| formula | space group | theory | energy separation between the two highest valence bands [eV] |
|---|---|---|---|
| La₆OsI₁₀ | P1̄, #2 | r2SCAN+rVV10 | 0.06 |
| SrMg₂Sn₂O₇ | I4/mmm, #139 | DFT (r2SCAN) | 0.02 |
| Pb₂PdO₆ | Pnnm, #58 | DFT (r2SCAN) | 0.00 |
| Ca₂ScTaN₄ | P2/m, #10 | DFT (r2SCAN) | 0.08 |